DFT results

| Formula | Symmetry | Theory | Remark | Highest Γ-point phonon frequency [cm^-1] |
|---|---|---|---|---|
| ordered Zn0.2Hg0.8S0.8Se0.2 | No. 1 | PET-OMat-S (machine-learned potential) | without LO-TO splitting | 274 |
| Sc6AsS4 | No. 63 | r²SCAN | without LO-TO splitting | 393 |